At the LAK on r2SCAN geometries level, a Ga atom (bonded to 4 O; 3.91 Å from the defect) at an O vacancy holding one H (charge -1; as H on metal; the missing O was bonded to 1 In and 2 Ga; nearest metals In at 1.6 Å, Ga at 1.7 Å, Ga at 2.0 Å, Zn at 3.4 Å and In at 3.8 Å) in amorphous In-Ga-Zn-O (In:Ga:Zn = 1:2:1) (remark: such values missed their lab check; a learned potential made the glass; metals trap two of the electrons, and in HSE06 such forms are almost never as stable as charge +1) shows a quadrupole coupling C_Q of ⁷¹Ga of 16.5 MHz.

At the HSE06 on r2SCAN geometries level, a Ga atom (bonded to 4 O at 1.81 to 1.88 Å) (the higher in coupling of 2 such) in amorphous oxide of In and Ga in the atomic ratio 1:2 (defect-free, quenched sample 1) (remark: such values missed their lab check; a learned potential made the glass) shows a quadrupole coupling C_Q of ⁷¹Ga of -11.9 MHz.

According to r2SCAN with semicore states, a Ga atom (bonded to 4 O at 1.82 to 1.85 Å) in underdense amorphous InGaZnO4 of density 5.24 g/cm³ (defect-free, quenched sample 7) (remark: such values missed their lab check; a learned potential made the glass; the sign means little, as η is near 1) has a quadrupole coupling C_Q of ⁷¹Ga of -10.4 MHz.

At the LAK on r2SCAN geometries level, a Ga atom (bonded to 4 O and 1 H; to 4 O without the defect; 1.76 Å from the defect) at interstitial H (charge -1; as H on metal; nearest metals Ga at 1.7 Å, Ga at 1.8 Å, In at 2.7 Å, Zn at 3.0 Å and Ga at 3.3 Å) in amorphous In-Ga-Zn oxide (In:Ga:Zn = 2:1:2) (remark: such values missed their lab check; a learned potential made the glass; usually not the lowest form at this charge; the sign means little, as η is near 1) shows a quadrupole coupling C_Q of ⁷¹Ga of -13.1 MHz.

At the r2SCAN level, a Ga atom (bonded to 4 O; 3.12 Å from the defect) at interstitial H (charge +1; as a hydroxyl; nearest metals Ga at 2.4 Å, In at 2.7 Å, In at 2.8 Å, Ga at 3.1 Å and Ga at 3.3 Å) in amorphous In-Ga oxide (In:Ga = 1:1) (remark: such values missed their lab check; a learned potential made the glass) shows a quadrupole coupling C_Q of ⁷¹Ga of 7.4 MHz and a field-gradient asymmetry η of 0.61.

At the r2SCAN level, a Ga atom (bonded to 4 O at 1.82 to 1.92 Å) in amorphous In-Ga-Zn-O (In:Ga:Zn = 2:2:1) (defect-free, quenched sample 7) (remark: such values missed their lab check; a learned potential made the glass) shows a quadrupole coupling C_Q of ⁷¹Ga of -25.6 MHz and a field-gradient asymmetry η of 0.18.

At the r2SCAN level, a Ga atom (bonded to 4 O; 3.46 Å from the defect) at an O vacancy holding two H (charge 0; as two H on metals; the missing O was bonded to 3 Ga; nearest metals Ga at 1.8 Å, Ga at 1.8 Å, Ga at 2.5 Å, Ga at 3.1 Å and Ga at 3.5 Å) in amorphous form of Ga2O3 (remark: such values missed their lab check; a learned potential made the glass) shows a quadrupole coupling C_Q of ⁷¹Ga of 14.3 MHz and a field-gradient asymmetry η of 0.54.

At the r2SCAN level, a Ga atom (bonded to 4 O; 4.00 Å from the defect) at an O vacancy holding one H (charge +1; as H on metal; the missing O was bonded to 1 In and 2 Zn; nearest metals Zn at 1.8 Å, Zn at 1.9 Å, In at 2.8 Å, Zn at 2.8 Å and Zn at 3.3 Å) in amorphous In-Ga-Zn-O (In:Ga:Zn = 1:1:2) (remark: such values missed their lab check; a learned potential made the glass; the sign means little, as η is near 1) shows a quadrupole coupling C_Q of ⁷¹Ga of 17.3 MHz and a field-gradient asymmetry η of 0.95.

According to r2SCAN, a Ga atom (bonded to 4 O at 1.83 to 1.86 Å) (the higher in coupling of 2 such) in amorphous oxide of Ga and Zn in the atomic ratio 5:1 (defect-free, quenched sample 2) (remark: such values missed their lab check; a learned potential made the glass) has a quadrupole coupling C_Q of ⁷¹Ga of 26.9 MHz and a field-gradient asymmetry η of 0.23.

According to HSE06 on r2SCAN geometries, a Ga atom (neighbours O at 1.83, 1.89, 2.01 and 2.16 Å; H at 1.58 Å; nearest metal In at 2.90 Å; 1.58 Å from the defect) at an O vacancy holding one H (charge +1; as H on metal; the missing O was bonded to 1 Ga and 3 Zn; nearest metals Ga at 1.7 Å, Zn at 1.9 Å, Zn at 2.5 Å, Zn at 2.6 Å and Zn at 3.2 Å) in amorphous In-Ga-Zn-O (In:Ga:Zn = 1:1:4) (remark: such values missed their lab check; a learned potential made the glass; includes a lasting rearrangement of the glass) has a quadrupole coupling C_Q of ⁷¹Ga of -21.2 MHz and a field-gradient asymmetry η of 0.87.

According to r2SCAN, a Ga atom (bonded to 4 O; 3.28 Å from the defect) at interstitial H (charge -1; as a hydroxyl; nearest metals In at 2.4 Å, In at 2.6 Å, Zn at 2.6 Å, In at 2.6 Å and In at 3.3 Å) in amorphous In-Ga-Zn-O (In:Ga:Zn = 2:1:1) (remark: such values missed their lab check; a learned potential made the glass; it may ionize in a larger cell; metals trap two of the electrons, and in HSE06 such forms are almost never as stable as charge +1) has a quadrupole coupling C_Q of ⁷¹Ga of 12.2 MHz and a field-gradient asymmetry η of 0.68.

At the r2SCAN level, a Ga atom (bonded to 5 O at 1.84 to 2.06 Å) in amorphous oxide of Ga and Zn in the atomic ratio 1:1 (defect-free, quenched sample 1) (remark: such values missed their lab check; a learned potential made the glass) shows a quadrupole coupling C_Q of ⁷¹Ga of -11.1 MHz and a field-gradient asymmetry η of 0.36.

According to LAK on r2SCAN geometries, a Ga atom (with a share of the trapped electrons; neighbours O at 1.94, 2.01 and 2.05 Å; nearest metal In at 2.68 Å; 1.8 Å from the defect) at an O vacancy holding one H (charge -1; as H on metal; the missing O was bonded to 1 In and 2 Ga; nearest metals Ga at 1.8 Å, Ga at 1.8 Å, In at 2.1 Å, Ga at 3.6 Å and Ga at 3.6 Å) in amorphous In-Ga-Zn-O (In:Ga:Zn = 2:3:1) (remark: such values missed their lab check; a learned potential made the glass; it may ionize in a larger cell; metals trap two of the electrons, and in HSE06 such forms are almost never as stable as charge +1) has a quadrupole coupling C_Q of ⁷¹Ga of -30.0 MHz and a field-gradient asymmetry η of 0.46.

At the HSE06 on r2SCAN geometries level, a Ga atom (bonded to 4 O; to 5 O without the defect; 2.05 Å from the defect) at an O vacancy (charge +2; the missing O was bonded to 3 Ga; nearest metals Ga at 2.0 Å, Ga at 2.1 Å, Ga at 2.2 Å, Ga at 2.9 Å and Ga at 3.5 Å) in amorphous In-Ga-Zn-O (In:Ga:Zn = 1:4:1) (remark: such values missed their lab check; a learned potential made the glass; includes a lasting rearrangement of the glass; the sign means little, as η is near 1) shows a quadrupole coupling C_Q of ⁷¹Ga of 20.5 MHz.

According to HSE06 on r2SCAN geometries, a Ga atom (bonded to 4 O at 1.80 to 1.91 Å) in amorphous In-Ga oxide (In:Ga = 3:1) (defect-free, quenched sample 2) (remark: such values missed their lab check; a learned potential made the glass) has a quadrupole coupling C_Q of ⁷¹Ga of 14.5 MHz.